Si dangling bond back-bonded to three Si atoms near the HfO$_{2}$/Si(001) interface, 0.7 Å into the Si from interface 2, the lower (001) face of Si against HfO2, total charge 0, reaction: Si-Cl + H2O → Si-OH + HCl by r2SCAN+rVV10 (remark: one path at one site in one model; an end point may not be fully relaxed; the path dips below its end; not checked against measurements) => reaction energy (final less initial state) -0.41 eV
Ge dangling bond with mixed back-bonding (two Si, one Ge) near SiO$_{2}$-covered relaxed Si$_{0.75}$Ge$_{0.25}$(001), 1.4 Å into the Si0.75Ge0.25 from interface 1, total charge 0, reaction: Ge• + H2O → Ge-OH + H by r2SCAN (remark: one path at one site in one model; the released atom ends up bonded, not free; the products have a lower arrangement; not checked against measurements) => reaction energy (final less initial state) 0.79 eV
V_O near the a-Al$_{2}$O$_{3}$/a-SiO$_{2}$ interface, 0.9 Å into the amorphous SiO2 from interface 1, total charge 0, reaction: Si-Si + H2O → Si-OH + H-Si by r2SCAN (remark: one path at one site in one model; an end point may not be fully relaxed; the path dips below its end; the products have a lower arrangement; not checked against measurements) => reaction energy (final less initial state) 0.70 eV
an O vacancy near the interface of HfO2/SiO2 on Si0.75Ge0.25(001) strained to Si, 2.6 Å into the amorphous SiO2 from interface 1, the upper (001) face of Si0.75Ge0.25 against SiO2, total charge 0, reaction: among the atoms of Si-Si + H2O, a step that breaks Si-H and O-H and forms Si-H and O-H by r2SCAN+rVV10 (remark: one path at one site in one model; not checked against measurements) => reaction energy (final less initial state) 0.02 eV
Ga dangling bond back-bonded to three N atoms near the interface of SiO$_{2}$ on the polar faces of Al$_{0.25}$Ga$_{0.75}$N, 0.6 Å into the Al0.25Ga0.75N from interface 1, the metal face, (0001), of Al0.25Ga0.75N against SiO2, total charge 0, reaction: among the atoms of Ga• + H2S, a step that breaks Ga-O and S-H and forms Al-S, Ga-O and O-H by r2SCAN+rVV10 (remark: one path at one site in one model; not checked against measurements) => reaction energy (final less initial state) -0.16 eV
dangling bond on an As atom bonded to two Ga atoms and one In atom close to the In$_{0.5}$Ga$_{0.5}$As(110)/Al$_{2}$O$_{3}$ interface, 1.0 Å into the In0.5Ga0.5As from interface 1, the upper (110) face of In0.5Ga0.5As against Al2O3, total charge 0, reaction: As• + H2O → As-OH + H by HISS (remark: one path at one site in one model; the released atom ends up bonded, not free; an end point may not be fully relaxed; the path dips below its start; not checked against measurements) => reaction energy (final less initial state) 1.26 eV
SiO$_{2}$/Si(001) interface, Si dangling bond (backed by three Si, a centre of the Pb family) near the interface, 0.9 Å into the Si from interface 1, total charge 0, reaction: Si-Cl + H2O → Si-OH + HCl by HSE06 (remark: one path at one site in one model; the products have a lower arrangement; not checked against measurements) => reaction energy (final less initial state) 1.57 eV
As_2O≡Ga• centre near the interface of Al$_{2}$O$_{3}$ on Ga-terminated GaAs(001), 0.8 Å into the GaAs from interface 1, the upper cation-terminated (001) face of GaAs against Al2O3, total charge 0, reaction: among the atoms of Ga-H + HF, a step that breaks Ga-H, Al-O, Al-O, O-Al and F-H and forms Ga-O, O-Al, O-Al, Al-F, Al-F, Al-O, Al-O and H-H by r2SCAN+rVV10 (remark: one path at one site in one model; the start is hardly a minimum; the products have a lower arrangement; not checked against measurements) => reaction energy (final less initial state) -1.38 eV
a regular Si-N bond near the interface of nitrided SiO2 on the polar faces of 4H-SiC, 0.3 Å into the amorphous SiO2 from interface 1, the Si face, (0001), of 4H-SiC against nitrided SiO2, total charge 0, reaction: Si-N + NH3 → Si-NH2 + H-N by HSE06 (remark: one path at one site in one model; not checked against measurements) => reaction energy (final less initial state) 2.27 eV
near-interface C dangling bond backed by three Si, Al$_{2}$O$_{3}$ on 4H-SiC(0001), 0.9 Å into the 4H-SiC from interface 2, the C face, (000-1), of 4H-SiC against Al2O3, total charge 0, reaction: C-H + H′2 → C-H′ + HH′ by HISS (remark: one path at one site in one model; the same calculation in HSE06 missed its lab check) => reaction energy (final less initial state) -0.01 eV
oxygen vacancy near the HfSiO$_{4}$/Si(001) interface, 0.9 Å into the amorphous HfSiO4 from interface 1, the upper (001) face of Si against HfSiO4, total charge +1, reaction: among the atoms of Si-H-Si, a step that breaks Si-H and forms Si-Si, O-Hf and O-H by HSE06 (remark: one path at one site in one model; not checked against measurements) => reaction energy (final less initial state) -0.19 eV
O DB with three Hf back bonds near the amorphous HfO$_{2}$/monolayer WS$_{2}$ interface, 1.8 Å into the amorphous HfO2 from interface 1, total charge 0, reaction: O-H + H′2 → O-H′ + HH′ by r2SCAN+rVV10 (remark: one path at one site in one model; an end point may not be fully relaxed; the path dips below its end; not checked against measurements) => reaction energy (final less initial state) 0.00 eV
S vacancy near the interface of an amorphous HfO$_{2}$ layer on a MoS$_{2}$ monolayer, 1.5 Å into the monolayer MoS2 from interface 2, total charge 0, reaction: the S vacancy + H2 → 2 H on its cations by r2SCAN+rVV10 (remark: one path at one site in one model; not checked against measurements) => reaction energy (final less initial state) -0.24 eV
an O vacancy near the interface of amorphous SiO2 on monolayer MoS2, 4.5 Å into the amorphous SiO2 from interface 1, total charge 0, reaction: Si-Si + a free H atom → Si• + H-Si, or a bridge of H by RPBE (remark: one path at one site in one model; may include a change elsewhere in the stack; the start was held apart, and is no minimum; not checked against measurements) => reaction energy (final less initial state) -0.94 eV
an O vacancy near the interface of amorphous SiO2 on amorphous InGaZnO4, 0.8 Å into the amorphous InGaZnO4 from interface 1, total charge +2, reaction: among the atoms of H in the O vacancy + H on a nearby anion, a step that breaks Zn-O, Zn-O, O-H and Si-H and forms Ga-O, Zn-O, Zn-O, O-H and Si-H by r2SCAN (remark: one path at one site in one model; an end point may not be fully relaxed; only one step of a longer route, starting from an intermediate; the reactants have a lower arrangement; not checked against measurements) => reaction energy (final less initial state) 0.06 eV